With DFT (r2SCAN), we obtain for Ca6N3H2Br in P-3m1 an effective mass of electrons of 1.10 m_e.

Calculations on trigonal NpNaRbBr6 in P-31c, #163 with r2SCAN+rVV10 yield an effective mass of electrons of 29.00 m_e.